First-principles data

periclase (MgO) by DFT-LDA → calculated smallest valence-to-conduction band gap at the same k-point 5.018 eV; vs measured: band gap 8.0 eV (probably optical gap)